Crystal; Symmetry; Method; Result; experiment
iron tantalum oxide (FeTaO4); #13; r2SCAN+rVV10; "largest atom-resolved magnetic moment 3.91 Bohr magnetons; net magnetization 0.00 T; FM stabilisation energy against the most favourable competing order -26 meV per magnetic atom"; FeTaO4 (P42/mnm): ordered moment = 2.96 μB (for Fe, 77 K)
lithium barium iodide (LiBaI3); #74; r2SCAN+rVV10; "mass density 4.74 g cm⁻³; energy relative to the most stable decomposition products 61 meV atom⁻¹; cohesion energy 3.38 eV per atom"; -